First-principles data

A Ti atom (bonded to 4 N, and to N of the surface) of intact adsorbed Ti(NMe2)4 on a-Si<sub>3</sub>N<sub>4</sub> surface at coverages of 4.3 nm⁻² for NH<sub>2</sub> and 4.3 nm⁻² for NH (coverage 0.86 per nm²) was studied in HSE06 ΔSCF on r2SCAN+rVV10 geometries (remark: its lab check passed, but had no case like this; one small patch, and a learned potential made the glass; the surface is metastable, as it has a lower form; partly dissociated, with a bond stretched by over 18%; its calibration, in a metal, may not carry over; a bond of the surface opens; less sure, as electrons probably drifted into a level that the hole pulls down; less sure for a transition metal in a compound), where its core-level Ti 2p3/2 binding energy (from the vacuum level of the adsorbate-free surface, calibrated to one measured line) equals 460.38 eV. Within r²SCAN, Si<sub>Ga</sub> in beta-Ga<sub>2</sub>O<sub>3</sub> (space group C2/m, #12) (charge +1, at a 4-fold site of Ga, Cs symmetry, atom: the defect's Si, with 4 O as neighbours) is found to have an on-site force constant (stiffest axis, with all other atoms held) of 43.7 eV/Å², an on-site force constant (middle axis, with all other atoms held) of 42.0 eV/Å² and an on-site force constant (softest axis, with all other atoms held) of 37.0 eV/Å². A pair of substitutional aluminum (replacing copper) and interstitial oxygen atoms in cubic Cu (space group Fm-3m, #225) (108-site supercell, 3.24 Å apart, sharing 3 host neighbours, O beside 6 Cu) was studied in r²SCAN, where its shortest O-Cu distance equals 1.95 Å. EtOH adsorbed on bare α-quartz SiO2(0001), closed by siloxane bridges (coverage 0.70 per nm², intact) was studied in rev-vdW-DF2//r2SCAN+rVV10 (remark: not checked against measurements), where its adsorption energy (negative if bound) equals -0.27 eV. Within r²SCAN, an In atom (with a share of the trapped electrons; neighbours O at 2.07, 2.11, 2.14 and 2.50 Å; nearest metal Ga at 2.78 Å; 1.57 Å from the defect) at an O vacancy (charge 0; the missing O was bonded to 2 In and 1 Ga; nearest metals In at 1.6 Å, Ga at 1.9 Å, In at 2.0 Å, Ga at 3.2 Å and Ga at 3.2 Å) in amorphous In-Ga-Zn-O (In:Ga:Zn = 1:3:2) (remark: a learned potential made the glass) is found to have a gain of s electrons in the atom's sphere (relative to the same atom without the defect) of 0.09. Within ωB97X-D3(BJ), gaseous LaBr2⁺ (singlet, cation of: lanthanum dibromide) is found to have a harmonic wavenumber (mode 1 of 3 in ascending order) of 54 cm-1, a harmonic wavenumber (mode 2 of 3 in ascending order) of 283 cm-1 and a harmonic wavenumber (mode 3 of 3 in ascending order) of 296 cm-1. Within scalar-relativistic LDA, the Rh–Rh pair (neutral atoms, isolated) (lowest electronic state found, head-on collision, by centre-of-mass energy) (remark: not checked against measurements) is found to have a distance of closest approach (at 1 eV) of 1.668 Å, a distance of closest approach (at 3 eV) of 1.622 Å, a distance of closest approach (at 10 eV) of 1.513 Å, a distance of closest approach (at 30 eV) of 1.350 Å, a distance of closest approach (at 100 eV) of 1.124 Å and a distance of closest approach (at 300 eV) of 0.910 Å. An Al atom (bonded to 4 O at 1.81 to 2.27 Å, 2 C at 2.12 to 2.33 Å and 1 Si at 2.49 Å; 2.3 Å from the defect's centre; 0.8 Å into the amorphous Al2O3 from the interface at the C face (000-1) of 4H-SiC) at a C dangling bond (backed by three Si) (charge -1; 0.9 Å into the 4H-SiC from the interface at the C face (000-1) of 4H-SiC) in a stack of Al<sub>2</sub>O<sub>3</sub>/4H-SiC(0001) interface was studied in PBEsol ΔSCF on HSE06 geometries (remark: atoms' shifts narrowly missed their lab check; one small model of the interface; the frozen core made Al's shifts 12% off in test molecules), where its core-level Al 2p binding-energy shift (relative to the same atom without the defect) equals -0.80 eV, its initial-state part of the Al 2p shift (relative to the same atom without the defect) equals -0.64 eV and its final-state (screening) part of the Al 2p shift (relative to the same atom without the defect) equals -0.16 eV. Within harmonic transition-state theory on optB88-vdW//rev-vdW-DF2, CH<sub>3</sub>CO(a) → CH<sub>3</sub>(a) + CO(a) on the rhodium (111) surface (remark: the same calculation in rev-vdW-DF2 missed its lab check on barriers) is found to have a log10 of the forward rate constant in s⁻¹ (200 °C) of 0.9, a log10 of the forward rate constant in s⁻¹ (300 °C) of 2.9, a log10 of the forward rate constant in s⁻¹ (400 °C) of 4.4 and a log10 of the backward rate constant in s⁻¹ (300 °C, per site at unit coverages) of -0.8. Within r2SCAN + a Boltzmann size-effect model, Heusler Au<sub>2</sub>ScAl (averaged over orientations, single crystal with fully diffuse surfaces) (remark: not checked against measurements; its bulk resistivity comes from a calculation that missed its lab check; the phonons aren't converged; the lattice has imaginary phonons at 295 K in one or more functionals) is found to have a square-wire resistivity at 295 K (5 nm wide) of 63.6 μΩ cm, a square-wire resistivity at 295 K (10 nm wide) of 52.5 μΩ cm, a square-wire resistivity at 295 K (20 nm wide) of 47.2 μΩ cm and a square-wire resistivity at 295 K (50 nm wide) of 44.3 μΩ cm. Within harmonic transition-state theory on optB88-vdW//rev-vdW-DF2, the reaction Ru(CH<sub>2</sub>CHCHCH<sub>2</sub>)(CO)<sub>3</sub>* + O* → Ru(CH<sub>2</sub>CHCHCH<sub>2</sub>)(CO)<sub>2</sub>* + CO<sub>2</sub>* on the Ru(0001) surface (remark: the same calculation in rev-vdW-DF2 missed its lab check on barriers; the saddle is only one stage's, and another may be higher; DFT didn't follow the whole path) is found to have a log10 of the forward rate constant in s⁻¹ (200 °C, per site at unit coverages) of -10.1, a log10 of the forward rate constant in s⁻¹ (300 °C, per site at unit coverages) of -6.0, a log10 of the forward rate constant in s⁻¹ (400 °C, per site at unit coverages) of -3.1 and a log10 of the backward rate constant in s⁻¹ (300 °C, per site at unit coverages) of 6.8. Within HSE06 on r2SCAN geometries, an In atom (with a share of the trapped electrons; neighbours O at 2.18, 2.18, 2.18 and 2.21 Å; nearest metal In at 2.82 Å; 1.88 Å from the defect) at an O vacancy holding one H (charge -1; as H on metal; the missing O was bonded to 2 In and 1 Ga; nearest metals In at 1.4 Å, In at 1.9 Å, Ga at 2.2 Å, In at 3.4 Å and In at 3.4 Å) in amorphous In-Ga-O with In:Ga = 2:1 (remark: such values missed their lab check, which had only other elements; a learned potential made the glass; metals trap two of the electrons, and in HSE06 such forms are almost never as stable as charge +1) is found to have a quadrupole coupling C_Q of ¹¹⁵In of 294 MHz and a field-gradient asymmetry η of 0.73.